{"formula": "gaseous Ta(SH)2", "case": "name: bis(sulfanyl)tantalum", "xc": "binary-encounter-Bethe (BEB) theory on Hartree-Fock orbitals with an ωB97M-V threshold", "remark": "not checked against measurements; Hartree-Fock's electronic state may differ from DFT's; a ground state's spin is unsure", "Maxwell-averaged electron ionisation rate coefficient ⟨σv⟩ at Te = 2 eV [m³/s]": 8.3e-16, "Maxwell-averaged electron ionisation rate coefficient ⟨σv⟩ at Te = 3 eV [m³/s]": 5.2e-15, "Maxwell-averaged electron ionisation rate coefficient ⟨σv⟩ at Te = 5 eV [m³/s]": 2.7e-14, "Maxwell-averaged electron ionisation rate coefficient ⟨σv⟩ at Te = 10 eV [m³/s]": 1.2e-13}
{"formula": "gaseous SnH3(vinyl)", "case": "name: trihydrido(vinyl)tin", "xc": "binary-encounter-Bethe (BEB) theory on Hartree-Fock orbitals with an ωB97M-V threshold", "remark": "not checked against measurements", "Maxwell-averaged electron ionisation rate coefficient ⟨σv⟩ at Te = 2 eV [m³/s]": 2.6e-16, "Maxwell-averaged electron ionisation rate coefficient ⟨σv⟩ at Te = 3 eV [m³/s]": 2.2e-15, "Maxwell-averaged electron ionisation rate coefficient ⟨σv⟩ at Te = 5 eV [m³/s]": 1.5e-14, "Maxwell-averaged electron ionisation rate coefficient ⟨σv⟩ at Te = 10 eV [m³/s]": 7.5e-14}
{"formula": "gaseous As(OH)3", "case": "name: trihydroxyarsine", "xc": "binary-encounter-Bethe (BEB) theory on Hartree-Fock orbitals with an ωB97M-V threshold", "remark": "not checked against measurements", "Maxwell-averaged electron ionisation rate coefficient ⟨σv⟩ at Te = 2 eV [m³/s]": 9.5e-17, "Maxwell-averaged electron ionisation rate coefficient ⟨σv⟩ at Te = 3 eV [m³/s]": 9.4e-16, "Maxwell-averaged electron ionisation rate coefficient ⟨σv⟩ at Te = 5 eV [m³/s]": 7.4e-15, "Maxwell-averaged electron ionisation rate coefficient ⟨σv⟩ at Te = 10 eV [m³/s]": 4.5e-14}
{"formula": "gaseous HOF", "case": "name: hypofluorous acid", "xc": "binary-encounter-Bethe (BEB) theory on Hartree-Fock orbitals with an ωB97M-V threshold", "remark": "not checked against measurements", "Maxwell-averaged electron ionisation rate coefficient ⟨σv⟩ at Te = 2 eV [m³/s]": 1.2e-17, "Maxwell-averaged electron ionisation rate coefficient ⟨σv⟩ at Te = 3 eV [m³/s]": 1.6e-16, "Maxwell-averaged electron ionisation rate coefficient ⟨σv⟩ at Te = 5 eV [m³/s]": 1.6e-15, "Maxwell-averaged electron ionisation rate coefficient ⟨σv⟩ at Te = 10 eV [m³/s]": 1.2e-14}
{"formula": "gaseous ZrCl3(NSi2H6)", "case": "name: trichloro(disilylamido)zirconium", "xc": "binary-encounter-Bethe (BEB) theory on Hartree-Fock orbitals with an ωB97M-V threshold", "remark": "not checked against measurements; Hartree-Fock's electronic state may differ from DFT's", "Maxwell-averaged electron ionisation rate coefficient ⟨σv⟩ at Te = 2 eV [m³/s]": 3e-16, "Maxwell-averaged electron ionisation rate coefficient ⟨σv⟩ at Te = 3 eV [m³/s]": 3.2e-15, "Maxwell-averaged electron ionisation rate coefficient ⟨σv⟩ at Te = 5 eV [m³/s]": 2.5e-14, "Maxwell-averaged electron ionisation rate coefficient ⟨σv⟩ at Te = 10 eV [m³/s]": 1.4e-13}
{"formula": "gaseous Bi(OMe)2", "case": "name: dimethoxobismuth", "xc": "binary-encounter-Bethe (BEB) theory on Hartree-Fock orbitals with an ωB97M-V threshold", "remark": "not checked against measurements", "Maxwell-averaged electron ionisation rate coefficient ⟨σv⟩ at Te = 2 eV [m³/s]": 5.5e-16, "Maxwell-averaged electron ionisation rate coefficient ⟨σv⟩ at Te = 3 eV [m³/s]": 3.3e-15, "Maxwell-averaged electron ionisation rate coefficient ⟨σv⟩ at Te = 5 eV [m³/s]": 1.8e-14, "Maxwell-averaged electron ionisation rate coefficient ⟨σv⟩ at Te = 10 eV [m³/s]": 9e-14}
{"formula": "gaseous Ir(thd)", "case": "name: (2,2,6,6-tetramethyl-3,5-heptanedionato)iridium", "xc": "binary-encounter-Bethe (BEB) theory on Hartree-Fock orbitals with an ωB97M-V threshold", "remark": "not checked against measurements; Hartree-Fock's electronic state may differ from DFT's", "Maxwell-averaged electron ionisation rate coefficient ⟨σv⟩ at Te = 2 eV [m³/s]": 1.8e-15, "Maxwell-averaged electron ionisation rate coefficient ⟨σv⟩ at Te = 3 eV [m³/s]": 1e-14, "Maxwell-averaged electron ionisation rate coefficient ⟨σv⟩ at Te = 5 eV [m³/s]": 5.3e-14, "Maxwell-averaged electron ionisation rate coefficient ⟨σv⟩ at Te = 10 eV [m³/s]": 2.5e-13}
{"formula": "gaseous ZrF4(SMe2)", "case": "name: (dimethyl sulfide)tetrafluorozirconium", "xc": "binary-encounter-Bethe (BEB) theory on Hartree-Fock orbitals with an ωB97M-V threshold", "remark": "not checked against measurements; Hartree-Fock's electronic state may differ from DFT's", "Maxwell-averaged electron ionisation rate coefficient ⟨σv⟩ at Te = 2 eV [m³/s]": 1.5e-16, "Maxwell-averaged electron ionisation rate coefficient ⟨σv⟩ at Te = 3 eV [m³/s]": 1.4e-15, "Maxwell-averaged electron ionisation rate coefficient ⟨σv⟩ at Te = 5 eV [m³/s]": 1.2e-14, "Maxwell-averaged electron ionisation rate coefficient ⟨σv⟩ at Te = 10 eV [m³/s]": 7.6e-14}
{"formula": "gaseous Ge(NH2)3", "case": "name: triamidogermanium", "xc": "binary-encounter-Bethe (BEB) theory on Hartree-Fock orbitals with an ωB97M-V threshold", "remark": "not checked against measurements", "Maxwell-averaged electron ionisation rate coefficient ⟨σv⟩ at Te = 2 eV [m³/s]": 5.4e-16, "Maxwell-averaged electron ionisation rate coefficient ⟨σv⟩ at Te = 3 eV [m³/s]": 3.2e-15, "Maxwell-averaged electron ionisation rate coefficient ⟨σv⟩ at Te = 5 eV [m³/s]": 1.7e-14, "Maxwell-averaged electron ionisation rate coefficient ⟨σv⟩ at Te = 10 eV [m³/s]": 8e-14}
{"formula": "gaseous SiH3(OEt)", "case": "name: ethoxysilane", "xc": "binary-encounter-Bethe (BEB) theory on Hartree-Fock orbitals with an ωB97M-V threshold", "remark": "not checked against measurements", "Maxwell-averaged electron ionisation rate coefficient ⟨σv⟩ at Te = 2 eV [m³/s]": 1.4e-16, "Maxwell-averaged electron ionisation rate coefficient ⟨σv⟩ at Te = 3 eV [m³/s]": 1.4e-15, "Maxwell-averaged electron ionisation rate coefficient ⟨σv⟩ at Te = 5 eV [m³/s]": 1.1e-14, "Maxwell-averaged electron ionisation rate coefficient ⟨σv⟩ at Te = 10 eV [m³/s]": 6.6e-14}
{"formula": "gaseous Zn(OH)2", "case": "name: dihydroxozinc", "xc": "binary-encounter-Bethe (BEB) theory on Hartree-Fock orbitals with an ωB97M-V threshold", "remark": "not checked against measurements", "Maxwell-averaged electron ionisation rate coefficient ⟨σv⟩ at Te = 2 eV [m³/s]": 8.6e-17, "Maxwell-averaged electron ionisation rate coefficient ⟨σv⟩ at Te = 3 eV [m³/s]": 8.5e-16, "Maxwell-averaged electron ionisation rate coefficient ⟨σv⟩ at Te = 5 eV [m³/s]": 6.3e-15, "Maxwell-averaged electron ionisation rate coefficient ⟨σv⟩ at Te = 10 eV [m³/s]": 3.6e-14}
{"formula": "gaseous Nb(OH)3", "case": "name: trihydroxoniobium", "xc": "binary-encounter-Bethe (BEB) theory on Hartree-Fock orbitals with an ωB97M-V threshold", "remark": "not checked against measurements; Hartree-Fock's electronic state may differ from DFT's; a ground state's spin is unsure", "Maxwell-averaged electron ionisation rate coefficient ⟨σv⟩ at Te = 2 eV [m³/s]": 1.3e-15, "Maxwell-averaged electron ionisation rate coefficient ⟨σv⟩ at Te = 3 eV [m³/s]": 5.4e-15, "Maxwell-averaged electron ionisation rate coefficient ⟨σv⟩ at Te = 5 eV [m³/s]": 2.1e-14, "Maxwell-averaged electron ionisation rate coefficient ⟨σv⟩ at Te = 10 eV [m³/s]": 8.3e-14}
{"formula": "gaseous Ir(Me-amd)(cod)", "case": "name: (1,5-cyclooctadiene)(N,N'-dimethylacetamidinato)iridium", "xc": "binary-encounter-Bethe (BEB) theory on Hartree-Fock orbitals with an ωB97M-V threshold", "remark": "not checked against measurements; Hartree-Fock's electronic state may differ from DFT's", "Maxwell-averaged electron ionisation rate coefficient ⟨σv⟩ at Te = 2 eV [m³/s]": 1.9e-15, "Maxwell-averaged electron ionisation rate coefficient ⟨σv⟩ at Te = 3 eV [m³/s]": 1.1e-14, "Maxwell-averaged electron ionisation rate coefficient ⟨σv⟩ at Te = 5 eV [m³/s]": 6.1e-14, "Maxwell-averaged electron ionisation rate coefficient ⟨σv⟩ at Te = 10 eV [m³/s]": 2.9e-13}
{"formula": "gaseous TaF(NH2)", "case": "name: amidofluorotantalum", "xc": "binary-encounter-Bethe (BEB) theory on Hartree-Fock orbitals with an ωB97M-V threshold", "remark": "not checked against measurements; Hartree-Fock's electronic state may differ from DFT's; a ground state's spin is unsure", "Maxwell-averaged electron ionisation rate coefficient ⟨σv⟩ at Te = 2 eV [m³/s]": 7.4e-16, "Maxwell-averaged electron ionisation rate coefficient ⟨σv⟩ at Te = 3 eV [m³/s]": 3.9e-15, "Maxwell-averaged electron ionisation rate coefficient ⟨σv⟩ at Te = 5 eV [m³/s]": 1.8e-14, "Maxwell-averaged electron ionisation rate coefficient ⟨σv⟩ at Te = 10 eV [m³/s]": 7.1e-14}
{"formula": "gaseous Ru(C4H6)(CO)", "case": "name: (butadiene)(carbonyl)ruthenium", "xc": "binary-encounter-Bethe (BEB) theory on Hartree-Fock orbitals with an ωB97M-V threshold", "remark": "not checked against measurements; Hartree-Fock's electronic state may differ from DFT's", "Maxwell-averaged electron ionisation rate coefficient ⟨σv⟩ at Te = 2 eV [m³/s]": 8.7e-16, "Maxwell-averaged electron ionisation rate coefficient ⟨σv⟩ at Te = 3 eV [m³/s]": 5.3e-15, "Maxwell-averaged electron ionisation rate coefficient ⟨σv⟩ at Te = 5 eV [m³/s]": 2.8e-14, "Maxwell-averaged electron ionisation rate coefficient ⟨σv⟩ at Te = 10 eV [m³/s]": 1.3e-13}
{"formula": "gaseous Cu(NHMe)", "case": "name: (methylamido)copper", "xc": "binary-encounter-Bethe (BEB) theory on Hartree-Fock orbitals with an ωB97M-V threshold", "remark": "not checked against measurements; Hartree-Fock's electronic state may differ from DFT's", "Maxwell-averaged electron ionisation rate coefficient ⟨σv⟩ at Te = 2 eV [m³/s]": 5.4e-16, "Maxwell-averaged electron ionisation rate coefficient ⟨σv⟩ at Te = 3 eV [m³/s]": 2.9e-15, "Maxwell-averaged electron ionisation rate coefficient ⟨σv⟩ at Te = 5 eV [m³/s]": 1.4e-14, "Maxwell-averaged electron ionisation rate coefficient ⟨σv⟩ at Te = 10 eV [m³/s]": 6.2e-14}
{"formula": "gaseous Si(NH2)(NMe2)", "case": "name: amido(dimethylamido)silicon", "xc": "binary-encounter-Bethe (BEB) theory on Hartree-Fock orbitals with an ωB97M-V threshold", "remark": "not checked against measurements", "Maxwell-averaged electron ionisation rate coefficient ⟨σv⟩ at Te = 2 eV [m³/s]": 6.1e-16, "Maxwell-averaged electron ionisation rate coefficient ⟨σv⟩ at Te = 3 eV [m³/s]": 3.9e-15, "Maxwell-averaged electron ionisation rate coefficient ⟨σv⟩ at Te = 5 eV [m³/s]": 2.1e-14, "Maxwell-averaged electron ionisation rate coefficient ⟨σv⟩ at Te = 10 eV [m³/s]": 1e-13}
{"formula": "gaseous TaOI2", "case": "name: diiodooxotantalum", "xc": "binary-encounter-Bethe (BEB) theory on Hartree-Fock orbitals with an ωB97M-V threshold", "remark": "not checked against measurements; Hartree-Fock's electronic state may differ from DFT's", "Maxwell-averaged electron ionisation rate coefficient ⟨σv⟩ at Te = 2 eV [m³/s]": 5.6e-16, "Maxwell-averaged electron ionisation rate coefficient ⟨σv⟩ at Te = 3 eV [m³/s]": 4.4e-15, "Maxwell-averaged electron ionisation rate coefficient ⟨σv⟩ at Te = 5 eV [m³/s]": 2.7e-14, "Maxwell-averaged electron ionisation rate coefficient ⟨σv⟩ at Te = 10 eV [m³/s]": 1.2e-13}
{"formula": "gaseous i-C3F7", "case": "name: heptafluoroisopropyl radical", "xc": "binary-encounter-Bethe (BEB) theory on Hartree-Fock orbitals with an ωB97M-V threshold", "remark": "not checked against measurements", "Maxwell-averaged electron ionisation rate coefficient ⟨σv⟩ at Te = 2 eV [m³/s]": 2.8e-17, "Maxwell-averaged electron ionisation rate coefficient ⟨σv⟩ at Te = 3 eV [m³/s]": 3.2e-16, "Maxwell-averaged electron ionisation rate coefficient ⟨σv⟩ at Te = 5 eV [m³/s]": 3.5e-15, "Maxwell-averaged electron ionisation rate coefficient ⟨σv⟩ at Te = 10 eV [m³/s]": 3.2e-14}
{"formula": "gaseous In(OH)", "case": "name: hydroxoindium", "xc": "binary-encounter-Bethe (BEB) theory on Hartree-Fock orbitals with an ωB97M-V threshold", "remark": "not checked against measurements", "Maxwell-averaged electron ionisation rate coefficient ⟨σv⟩ at Te = 2 eV [m³/s]": 2.7e-16, "Maxwell-averaged electron ionisation rate coefficient ⟨σv⟩ at Te = 3 eV [m³/s]": 1.8e-15, "Maxwell-averaged electron ionisation rate coefficient ⟨σv⟩ at Te = 5 eV [m³/s]": 9.9e-15, "Maxwell-averaged electron ionisation rate coefficient ⟨σv⟩ at Te = 10 eV [m³/s]": 4.5e-14}
{"formula": "gaseous S(OH)", "case": "name: hydroxosulfur", "xc": "binary-encounter-Bethe (BEB) theory on Hartree-Fock orbitals with an ωB97M-V threshold", "remark": "not checked against measurements", "Maxwell-averaged electron ionisation rate coefficient ⟨σv⟩ at Te = 2 eV [m³/s]": 1.6e-16, "Maxwell-averaged electron ionisation rate coefficient ⟨σv⟩ at Te = 3 eV [m³/s]": 1.2e-15, "Maxwell-averaged electron ionisation rate coefficient ⟨σv⟩ at Te = 5 eV [m³/s]": 7.4e-15, "Maxwell-averaged electron ionisation rate coefficient ⟨σv⟩ at Te = 10 eV [m³/s]": 3.6e-14}
{"formula": "gaseous SnMe3(CH2tBu)", "case": "name: trimethyl(neopentyl)tin", "xc": "binary-encounter-Bethe (BEB) theory on Hartree-Fock orbitals with an ωB97M-V threshold", "remark": "not checked against measurements", "Maxwell-averaged electron ionisation rate coefficient ⟨σv⟩ at Te = 2 eV [m³/s]": 5.6e-16, "Maxwell-averaged electron ionisation rate coefficient ⟨σv⟩ at Te = 3 eV [m³/s]": 4.7e-15, "Maxwell-averaged electron ionisation rate coefficient ⟨σv⟩ at Te = 5 eV [m³/s]": 3.2e-14, "Maxwell-averaged electron ionisation rate coefficient ⟨σv⟩ at Te = 10 eV [m³/s]": 1.8e-13}
{"formula": "gaseous PH2(CF3)", "case": "name: (trifluoromethyl)phosphine", "xc": "binary-encounter-Bethe (BEB) theory on Hartree-Fock orbitals with an ωB97M-V threshold", "remark": "not checked against measurements", "Maxwell-averaged electron ionisation rate coefficient ⟨σv⟩ at Te = 2 eV [m³/s]": 8.4e-17, "Maxwell-averaged electron ionisation rate coefficient ⟨σv⟩ at Te = 3 eV [m³/s]": 8.2e-16, "Maxwell-averaged electron ionisation rate coefficient ⟨σv⟩ at Te = 5 eV [m³/s]": 6.4e-15, "Maxwell-averaged electron ionisation rate coefficient ⟨σv⟩ at Te = 10 eV [m³/s]": 4e-14}
{"formula": "gaseous ZrClI", "case": "name: chloroiodozirconium", "xc": "binary-encounter-Bethe (BEB) theory on Hartree-Fock orbitals with an ωB97M-V threshold", "remark": "not checked against measurements; its ionization threshold is unsure; Hartree-Fock's electronic state may differ from DFT's", "Maxwell-averaged electron ionisation rate coefficient ⟨σv⟩ at Te = 2 eV [m³/s]": 9e-16, "Maxwell-averaged electron ionisation rate coefficient ⟨σv⟩ at Te = 3 eV [m³/s]": 5.6e-15, "Maxwell-averaged electron ionisation rate coefficient ⟨σv⟩ at Te = 5 eV [m³/s]": 2.9e-14, "Maxwell-averaged electron ionisation rate coefficient ⟨σv⟩ at Te = 10 eV [m³/s]": 1.2e-13}
{"formula": "gaseous FeCp", "case": "name: (cyclopentadienyl)iron", "xc": "binary-encounter-Bethe (BEB) theory on Hartree-Fock orbitals with an ωB97M-V threshold", "remark": "not checked against measurements; Hartree-Fock's electronic state may differ from DFT's; a ground state's spin is unsure", "Maxwell-averaged electron ionisation rate coefficient ⟨σv⟩ at Te = 2 eV [m³/s]": 1.5e-15, "Maxwell-averaged electron ionisation rate coefficient ⟨σv⟩ at Te = 3 eV [m³/s]": 6.9e-15, "Maxwell-averaged electron ionisation rate coefficient ⟨σv⟩ at Te = 5 eV [m³/s]": 3e-14, "Maxwell-averaged electron ionisation rate coefficient ⟨σv⟩ at Te = 10 eV [m³/s]": 1.2e-13}
{"formula": "gaseous TiCl(NH3)", "case": "name: amminechlorotitanium", "xc": "binary-encounter-Bethe (BEB) theory on Hartree-Fock orbitals with an ωB97M-V threshold", "remark": "not checked against measurements; Hartree-Fock's electronic state may differ from DFT's; a ground state's spin is unsure", "Maxwell-averaged electron ionisation rate coefficient ⟨σv⟩ at Te = 2 eV [m³/s]": 1.6e-15, "Maxwell-averaged electron ionisation rate coefficient ⟨σv⟩ at Te = 3 eV [m³/s]": 6.8e-15, "Maxwell-averaged electron ionisation rate coefficient ⟨σv⟩ at Te = 5 eV [m³/s]": 2.7e-14, "Maxwell-averaged electron ionisation rate coefficient ⟨σv⟩ at Te = 10 eV [m³/s]": 1e-13}
{"formula": "gaseous ZnMe2", "case": "name: dimethylzinc", "xc": "binary-encounter-Bethe (BEB) theory on Hartree-Fock orbitals with an ωB97M-V threshold", "remark": "not checked against measurements", "Maxwell-averaged electron ionisation rate coefficient ⟨σv⟩ at Te = 2 eV [m³/s]": 2.3e-16, "Maxwell-averaged electron ionisation rate coefficient ⟨σv⟩ at Te = 3 eV [m³/s]": 1.9e-15, "Maxwell-averaged electron ionisation rate coefficient ⟨σv⟩ at Te = 5 eV [m³/s]": 1.2e-14, "Maxwell-averaged electron ionisation rate coefficient ⟨σv⟩ at Te = 10 eV [m³/s]": 6.3e-14}
{"formula": "gaseous ZnMe(SiH3)", "case": "name: methyl(silyl)zinc", "xc": "binary-encounter-Bethe (BEB) theory on Hartree-Fock orbitals with an ωB97M-V threshold", "remark": "not checked against measurements", "Maxwell-averaged electron ionisation rate coefficient ⟨σv⟩ at Te = 2 eV [m³/s]": 3.6e-16, "Maxwell-averaged electron ionisation rate coefficient ⟨σv⟩ at Te = 3 eV [m³/s]": 2.7e-15, "Maxwell-averaged electron ionisation rate coefficient ⟨σv⟩ at Te = 5 eV [m³/s]": 1.7e-14, "Maxwell-averaged electron ionisation rate coefficient ⟨σv⟩ at Te = 10 eV [m³/s]": 8e-14}
{"formula": "gaseous ZnMe(nBu)", "case": "name: butyl(methyl)zinc", "xc": "binary-encounter-Bethe (BEB) theory on Hartree-Fock orbitals with an ωB97M-V threshold", "remark": "not checked against measurements", "Maxwell-averaged electron ionisation rate coefficient ⟨σv⟩ at Te = 2 eV [m³/s]": 3.9e-16, "Maxwell-averaged electron ionisation rate coefficient ⟨σv⟩ at Te = 3 eV [m³/s]": 3.2e-15, "Maxwell-averaged electron ionisation rate coefficient ⟨σv⟩ at Te = 5 eV [m³/s]": 2.1e-14, "Maxwell-averaged electron ionisation rate coefficient ⟨σv⟩ at Te = 10 eV [m³/s]": 1.1e-13}
{"formula": "gaseous GeCl3(OSiMe3)", "case": "name: trichloro(trimethylsiloxy)germane", "xc": "binary-encounter-Bethe (BEB) theory on Hartree-Fock orbitals with an ωB97M-V threshold", "remark": "not checked against measurements", "Maxwell-averaged electron ionisation rate coefficient ⟨σv⟩ at Te = 2 eV [m³/s]": 3.2e-16, "Maxwell-averaged electron ionisation rate coefficient ⟨σv⟩ at Te = 3 eV [m³/s]": 3.3e-15, "Maxwell-averaged electron ionisation rate coefficient ⟨σv⟩ at Te = 5 eV [m³/s]": 2.6e-14, "Maxwell-averaged electron ionisation rate coefficient ⟨σv⟩ at Te = 10 eV [m³/s]": 1.5e-13}
{"formula": "gaseous AlMeBr2", "case": "name: dibromo(methyl)aluminium", "xc": "binary-encounter-Bethe (BEB) theory on Hartree-Fock orbitals with an ωB97M-V threshold", "remark": "not checked against measurements", "Maxwell-averaged electron ionisation rate coefficient ⟨σv⟩ at Te = 2 eV [m³/s]": 3.2e-16, "Maxwell-averaged electron ionisation rate coefficient ⟨σv⟩ at Te = 3 eV [m³/s]": 2.9e-15, "Maxwell-averaged electron ionisation rate coefficient ⟨σv⟩ at Te = 5 eV [m³/s]": 2e-14, "Maxwell-averaged electron ionisation rate coefficient ⟨σv⟩ at Te = 10 eV [m³/s]": 1e-13}
{"formula": "gaseous GeS", "case": "name: germanium monosulfide", "xc": "binary-encounter-Bethe (BEB) theory on Hartree-Fock orbitals with an ωB97M-V threshold", "remark": "not checked against measurements", "Maxwell-averaged electron ionisation rate coefficient ⟨σv⟩ at Te = 2 eV [m³/s]": 4.3e-16, "Maxwell-averaged electron ionisation rate coefficient ⟨σv⟩ at Te = 3 eV [m³/s]": 3.1e-15, "Maxwell-averaged electron ionisation rate coefficient ⟨σv⟩ at Te = 5 eV [m³/s]": 1.7e-14, "Maxwell-averaged electron ionisation rate coefficient ⟨σv⟩ at Te = 10 eV [m³/s]": 7.2e-14}